Calculations on the (001) surface of Ni4CuSe8 (space group F-43m) (9.9 Å film) with r²SCAN+rVV10 yield a WF of 5.39 eV.
Calculations on a (100) film of ScZr2Co (about 9 Å thick (on the ordered crystal's own axes), with Ni for the outermost Co) with r²SCAN yield a WF of 3.48 eV.
Calculations on a sheet of HfTiTe4 (space group P2/m) (1 layer) with r²SCAN+D3(BJ) yield a WF of 4.91 eV.
Calculations on a (10-11) surface slab of Ag2Pt (about 11 Å thick ({511} on the underlying cubic axes)) with TASK yield a WF of 4.13 eV.
With HSE, we obtain for the (100) surface of WCo2Pt (space group I-4m2) (9.1 Å film) (remark: doubtful) a WF of 4.65 eV.
Calculations on the (110) surface of LaY4Al5 (space group P4/mmm) (10.2 Å film) with HSE yield a WF of 3.14 eV.
With GGA-PBEsol, we obtain for a (001) surface slab of Ga2Ni8Sb (about 11 Å thick (on the ordered crystal's own axes), with Co for the outermost Ni) a WF of 4.50 eV.
Calculations on Co6ZrSi6(10-11) (space group P6/mmm) (3.7 Å film) with GGA-PBEsol yield a WF of 4.95 eV.